{"compound": "Al_Si substitutional defect at the (011) twin boundary of MnP-type NiSi", "system": "3.01 solutes per nm² of boundary", "method": "r2SCAN + Landauer transport", "remark": "this method missed its lab check on pure metals' clean boundaries; the solute hardly binds there; the solute's site lies off the boundary plane; may not be converged", "ΔγGB (specific resistance change from the clean GB) [fΩ m²]": 0.5, "Sharvin-corrected specific resistance [fΩ m²]": 2.34, "mean electron reflection probability [%]": 56.8, "Landauer conductance per unit cross-sectional area [×10¹⁵ S/m²]": 0.2429}